Computed values

## LaEr3S6 (P21/m, no. 11), at T = 300 K
r2SCAN results
κ_lat (a axis): 2.6 W/(m·K)
b-axis lattice thermal conductivity: 4.3 W/(m·K)
phonon thermal conductivity parallel to c: 3.5 W/(m·K)

## MnGeTeO6 (P-31c, no. 163)
r²SCAN+U results
rms displacement of O along c at 298 K: 0.078 Å
square root of the mean-square displacement (MSD) of O along an axis normal to c at 298 K: 0.072 Å

## magnesium sulphide (MgS) (P63mc, no. 186)
r2SCAN results
remark: signs depend on the cell's orientation
piezoelectric modulus d15: -9.6 pC/N
piezoelectric modulus d31: -3.4 pC/N
piezoelectric modulus d33: 7.2 pC/N

## BaIrSbO6 (P312, no. 149)
r²SCAN and HSE06 results
remark: signs depend on the cell's orientation
e14 coefficient: 0.03 C/m2
e22 coefficient: -0.15 C/m2

## Ag5BiSe4 (Immm, no. 71)
HSE06 + spin-orbit coupling results
S (undoped, τ ∝ 1/DOS, 300 K): -353 uV/K
S (undoped, τ ∝ 1/DOS, 600 K): -228 uV/K
S (undoped, τ ∝ 1/DOS, 900 K): -148 uV/K

## TlTmTe2 (R-3m)
r²SCAN+rVV10 results
square root of the per-axis mean-square displacement (MSD) of Tl at 298 K: 0.153 Å
square root of the per-axis mean-square displacement (MSD) of Tm at 298 K: 0.104 Å
square root of the per-axis mean-square displacement (MSD) of Te at 298 K: 0.104 Å

## In3AlSb4 (I-42m, no. 121), p-type transport
HSE06 + spin-orbit coupling results
Seebeck coefficient at 600 K and a carrier concentration of 1e+18 cm⁻³: 505 uV/K
Seebeck coefficient at 600 K and a carrier concentration of 1e+19 cm⁻³: 311 uV/K
Seebeck coefficient at 600 K and a carrier concentration of 1e+20 cm⁻³: 139 uV/K

## Mg2TaMoO6 (R3, no. 146)
r²SCAN+U results
remark: without LO-TO splitting
maximum zone-center phonon frequency (no LO-TO splitting): 783 cm^-1

## Bi2CuO4 (I4cm), at 600 K
r2SCAN results
lattice thermal conductivity (kL): 2.9 W/(m·K)
κL (isotopically pure): 2.9 W/(m·K)
lattice thermal conductivity of a polycrystal with 100 nm grains: 2.3 W/(m·K)
phonon thermal diffusivity: 1.1 mm²/s
CV per unit volume: 2.53 MJ/(m³ K)
heat-capacity-weighted anharmonic phonon linewidth as a percentage of frequency: 5.4

## strontium molybdate(IV) (SrMoO3) (P4/mmm, no. 123)
r²SCAN+U results
magnetization M: 0.0 μB/atom

## titanium monofluoride (TiF) (R-3m, no. 166)
r²SCAN+rVV10 results
minimum titanium–fluorine bond distance d_min: 2.09 Å

## lithium perchlorate (LiClO4) (Pnma, no. 62), electron transport
HSE06 + spin-orbit coupling results
maximum PF/τ at 300 K: 3.6 ×10¹⁰ W/(m K² s)
maximum PF/τ at 600 K: 9.8 ×10¹⁰ W/(m K² s)
maximum PF/τ at 900 K: 18 ×10¹⁰ W/(m K² s)

## sulvanite Cu3NbTe4 (P-43m)
r²SCAN+rVV10 results
upper limit of the phonon spectrum: 269 cm^-1
highest long-wavelength LO phonon frequency ωLO: 266 cm^-1
centroid of the phonon DOS: 139 cm^-1
Debye temperature θD from the average phonon frequency: 266 K
largest phonon band gap: 70 cm^-1
ZPE: 25.8 meV/atom

## BiInS2 (R-3m)
r²SCAN+rVV10 results
rms displacement of Bi along c at 298 K: 0.122 Å
square root of the mean-square displacement (MSD) of Bi along an axis normal to c at 298 K: 0.106 Å
rms displacement of In along c at 298 K: 0.148 Å
square root of the mean-square displacement (MSD) of In along an axis normal to c at 298 K: 0.144 Å
rms displacement of S along c at 298 K: 0.117 Å
square root of the mean-square displacement (MSD) of S along an axis normal to c at 298 K: 0.104 Å

## HgCdS2 (R3m)
r²SCAN+rVV10 results
upper limit of the phonon spectrum: 298 cm^-1
highest long-wavelength LO phonon frequency ωLO: 297 cm^-1
centroid of the phonon DOS: 160 cm^-1
Debye temperature θD from the average phonon frequency: 307 K
largest phonon band gap: 57 cm^-1
ZPE: 29.8 meV/atom

## Na3Ca2TaO6 (Fddd)
r2SCAN results
remark: without LO-TO splitting
maximum zone-center phonon frequency (no LO-TO splitting): 683 cm^-1